Computed values

Cs2TlBiBr6 (Fm-3m) (+1.5% biaxial strain in the (001) plane, other dimensions held) was studied in DFT (PBE), where its energy relative to the unstrained cell equals 1.939 meV/atom and its mean in-plane stress, positive in tension equals 0.481 GPa.
Within LDA+U, rhombohedral SbFeO₃ (R3c) is found to have a largest spin moment on one atom of 4.061 μB.
Within DFT (PBEsol), hexagonal AlNbC₂ (P6₃mc) (remark: doubtful) is found to have a volume of 12.8 Å³ per atom.
Within HSE06@PBE, monoclinic ordered Hg₀.₂Zn₀.₈S₀.₆Se₀.₄ (Cm) (-2% isotropic strain within the (0001) plane) is found to have a calculated band gap of 1.02 eV.
orthorhombic TaMoCo₂ (Cmmm) was studied in DFT (PBEsol), where its lattice constant a equals 5.340 Å, its lattice constant b equals 7.252 Å, its lattice constant c equals 2.688 Å, its density equals 12.59 g/cm³ and its mean distance to the nearest neighbour equals 2.622 Å.
γ-molybdenum monocarbide (P-6m2) was studied in MS2, where its volume equals 10.3 Å³ per atom.
orthorhombic ordered Cd₀.₅Hg₀.₅Te (Pmn2₁) was studied in DFT (PBEsol), where its volume equals 34.5 Å³ per atom.
Within PET-OMat-S (machine-learned potential), VSi5C5Sn (Cm) is found to have a lowest optical phonon at the zone centre (negative if imaginary) of 122.8 cm⁻¹.
Rb2Zn3GeAs4 (C222) (+2% biaxial strain in the (001) plane) was studied in PET-MAD-S 1.6 (machine-learned potential), where its energy relative to the unstrained cell equals 3.111 meV/atom and its mean in-plane stress, positive in tension equals 0.944 GPa.
trigonal ordered In₀.₅Al₀.₅P₀.₅Sb₀.₅ (P3m1) (+2% isotropic strain within the (10-10) plane) was studied in PET-OMat-S (machine-learned potential), where its volume equals 28.6 Å³ per atom.
A 2D slab of Ge₂SbScSe₅ (biaxially strained in plane by -1%) was studied in DFT (PBEsol), where its calculated smallest direct gap equals 0.713 eV.
Within Tersoff (force field), rhombohedral ordered Ge₀.₂Si₀.₈ (R3m) ([11-20] axis strained uniaxially by -0.75%) is found to have a volume of 20.4 Å³ per atom.
A 2D slab of niobium(IV) selenide was studied in DFT (PBEsol), where its density of states within about 0.2 eV of the Fermi level equals 0.684 states/eV per atom.
fcc aluminium was studied in LAK, where its density of states within about 0.2 eV of the Fermi level equals 0.344 states/eV per atom and its mean Fermi velocity equals 15.46 10⁵ m/s.
Within DFT (PBEsol), Al2PAs (P-4m2) is found to have an energy relative to the R3m order of -1.515 meV/atom.
cubic MgPt (P2₁3) (under biaxial strain of -1.5% in the (001) plane, other dimensions fixed) was studied in DFT (PBE), where its mean distance to the nearest neighbour equals 2.645 Å, its shortest distance from Pt to its first shell of neighbours equals 2.645 Å and its longest distance from Pt to its first shell of neighbours equals 2.755 Å.